DFT (r2SCAN) predicts that TaMoAs2 (space group P-6m2) has a net magnetization of 0.00 μB per atom.
DFT (r2SCAN) predicts that Li2MgTl (space group F-43m) has a net magnetization of 0.00 μB per atom.
DFT (r2SCAN) gives LiCu2Ga (space group Fm-3m) a net magnetization of 0.00 μB per atom.
DFT (r2SCAN) predicts that K2SnO2 (space group Pbcn) has a net magnetization of 0.00 μB per atom.
DFT (r2SCAN) predicts that LiSm (space group Pm-3m) (remark: 4f moments left out) has a net magnetization of 0.20 μB per atom.
r2SCAN+rVV10 predicts that P4O7S (space group Pmc2_1) has a net magnetization of 0.00 μB per atom.
DFT (r2SCAN) gives NaAlH4 (space group I-4) a net magnetization of 0.00 μB per atom.
DFT (r2SCAN) predicts that LiSc2In (space group Fm-3m) (remark: the magnetic order is undecided) has a net magnetization of 0.18 μB per atom.
r2SCAN+rVV10 gives LaPt2Al3 (space group P6/mmm) a net magnetization of 0.00 μB per atom.
DFT (r2SCAN) predicts that Ca2Pd2Al (space group Immm) has a net magnetization of 0.00 μB per atom.
DFT (PBEsol) gives SrMg2As2 (space group I4/mmm) a net magnetization of 0.00 μB per atom.
DFT (PBEsol) gives PdTl2 (space group I4/mcm) a net magnetization of 0.00 μB per atom.
DFT (r2SCAN) gives NaNb3B8 (space group P6/mmm) a net magnetization of 0.00 μB per atom.
r2SCAN+rVV10 gives LiTiCoSi (space group F-43m) a net magnetization of 0.00 μB per atom.
r2SCAN+rVV10 predicts that BaPbF6 (space group C2/m) has a net magnetization of 0.00 μB per atom.
DFT (r2SCAN) gives LiCaIrH6 (space group P3m1) a net magnetization of 0.00 μB per atom.
DFT (r2SCAN) predicts that BaPdH2 (space group P4/mbm) has a net magnetization of 0.00 μB per atom.
DFT (r2SCAN) gives YScAu2Ge2 (space group P3m1) a net magnetization of 0.00 μB per atom.
DFT (r2SCAN) gives Sr2Pd2Cd (space group Immm) a net magnetization of 0.00 μB per atom.
r2SCAN+rVV10 gives MnSbTe2I (space group P3m1) a net magnetization of 0.00 μB per atom.
DFT (r2SCAN) gives LiNiAsH (space group P-6m2) a net magnetization of 0.00 μB per atom.
DFT (r2SCAN) gives Cd(SCN)2 (space group Pnnm) a net magnetization of 0.00 μB per atom.
DFT (PBEsol) predicts that TcSi (space group Pm-3m) has a net magnetization of 0.00 μB per atom.
r2SCAN+rVV10 gives BaPtH4 (space group P4/m) a net magnetization of 0.00 μB per atom.
DFT (PBEsol) gives CaPd6Pb (space group Fm-3m) a net magnetization of 0.00 μB per atom.
r2SCAN+rVV10 predicts that CrTeCl (space group I41md) (remark: the magnetic order is undecided) has a net magnetization of 1.00 μB per atom.
DFT (r2SCAN) gives hollandite IrO2 a net magnetization of 0.00 μB per atom.
r2SCAN+rVV10 predicts that SrRu2P2 (space group I4/mmm) has a net magnetization of 0.00 μB per atom.
r2SCAN+rVV10 gives TiO(C4O4) (space group P1) a net magnetization of 0.00 μB per atom.
DFT (r2SCAN) gives LiRuGa2 (space group P4/mmm) a net magnetization of 0.00 μB per atom.
hybrid DFT (HSE06) gives Sr2PbO4 (space group Pbam) a net magnetization of 0.00 μB per atom.
r2SCAN+rVV10 gives SiS4 (space group I-42d) a net magnetization of 0.00 μB per atom.